{"compound": "LaRh3B", "space_group": "Pm-3m", "method": "r²SCAN", "mean Bader atomic volume of lanthanum [Å^3]": 18.1, "mean Bader atomic volume of rhodium [Å^3]": 17.3, "mean Bader atomic volume of boron [Å^3]": 7.2}